## Ta₅GaGe₂ (I4/mcm, #140)
DFT-r2SCAN results
volume-normalized absorption cross section of a small nanosphere in water (400–700 nm): 12 μm²/μm³
volume-normalized absorption cross section of a small nanosphere in water (700–1350 nm): 4.8 μm²/μm³

## Ti₂PdSn (P4/mmm, #123)
DFT-r2SCAN results
unscreened Drude plasma frequency ħω_p: 4.26 eV
unscreened plasma energy (minimum over polarisation directions): 3.28 eV
lowest plasmon frequency: 14.79 eV
plasmonic quality factor −ε_1/ε_2 at 633 nm: 0.06
solar energy absorption of an opaque layer: 45 %
visible light transmission (VLT) through a 10 nm film: 32 %

## Y₂Pt₃Cu (P6₃/mmc, #194)
DFT-r2SCAN results
absorptive part of the interband relative permittivity at 0.5 eV: 49
absorptive part of the interband relative permittivity at 0.75 eV: 57
absorptive part of the interband relative permittivity at 1 eV: 41
absorptive part of the interband relative permittivity at 1.25 eV: 28
absorptive part of the interband relative permittivity at 1.5 eV: 22
absorptive part of the interband relative permittivity at 2 eV: 25

## Tl3CdNp2O9 (P-3m1)
DFT-HSE06 results
computed smallest direct gap: 1.80 eV

## Sc4RhAg (F-43m)
DFT-r2SCAN results
electron occupation of the 3d subshell per scandium atom: 1.8
band center ε_3d − E_F of occupied Sc states: -1.41 eV
electron occupation of the 4d subshell per rhodium atom: 8.5
band center ε_4d − E_F of occupied Rh states: -2.87 eV
electron occupation of the 4d subshell per silver atom: 9.7
band center ε_4d − E_F of occupied Ag states: -5.25 eV

## Rb₂CaMnCl₆ (Fm-3m, #225)
r2SCAN+U+rVV10 results
largest sphere-integrated spin magnetic moment: 4.47 μB

## K₃GaS₃ (C2/m, #12)
DFT-HSE06 results
computed smallest direct gap: 3.96 eV
computed E_g^SOC: 3.85 eV

## VSbS₃ (Pnma, #62)
r2SCAN+rVV10 results
average net Bader charge per V atom: 1.50 e
average net Bader charge per Sb atom: 1.28 e
average net Bader charge per S atom: -0.93 e

## Gd(IO3)3 (P21/c)
r2SCAN shifted to the HSE06 gap results
refractive index along the b axis at 589 nm: 2.02
n(589 nm) at 7° from c: 2.06
refractive index nearly perpendicular to (100) at a wavelength of 589 nm: 2.13

## PtZn₂Ga₈ (C2/m, #12)
DFT-r2SCAN results
V_zz at the Zn nucleus: 6.85 ×10²¹ V/m²
asymmetry parameter of the electric field gradient at Zn: 0.24
absolute value of eQV_zz/h at the zinc nucleus: 20.2 MHz
frequency of the uppermost Zn NQR line: 5.99 MHz

## LaY₂PuS₄ (P2/m, #10)
DFT-r2SCAN results
shortest Y–S bond length: 2.75 Å
shortest Pu–S bond length: 2.86 Å
shortest La–S bond length: 2.90 Å

## Nb2W6Mo3 (C2/m)
DFT-r2SCAN results
spectral reflectance R(λ) at 450 nm: 56 %
spectral reflectance R(λ) at 550 nm: 58 %
spectral reflectance R(λ) at 633 nm: 60 %
spectral reflectance R(λ) at 650 nm: 61 %